Formula & Space group & System & Functional & Result \\
\hline
orthorhombic Mg$_{2}$PdO$_{4}$ & Cmmm & iridium replacing palladium, 1-in-4 replacement & r²SCAN+rVV10 & substitution energy -0.16 eV \\
Sc3GaAl2N6 & P-3m1 & neutral Ga-on-Sc antisite (site 2 of 2), 48-atom cell & r²SCAN & theoretical widest band gap in the vicinity of the Fermi level 1.582 eV; theoretical energy gap between occupied and unoccupied states 1.582 eV \\